crystal, symmetry, case, theory, remark, ΔE_f [eV]
InAuNi2Sb, "P3m1, no. 156", "neutral antimony-site vacancy, 45-atom cell, chemical potentials of the pure elements", LDA, doubtful: it includes the strain energy of another functional's geometry, 2.9